DFT results

[GGA-PBE] AgCuNiIn in F-43m, no. 216: V/N = 15.5 Å3/atom